DFT results

When Al4 C4 Si1 (space group Pnma, orthorhombic) (temperature: 300) is calculated with r²SCAN, the phonon thermal conductivity along the c axis at 300 K from r2SCAN Boltzmann transport calculations is 16.55 W m-1 K-1 and the r2SCAN isotope effect P = (κ_pure − κ_nat)/κ_nat on the lattice thermal conductivity at 300 K is 0.64 %.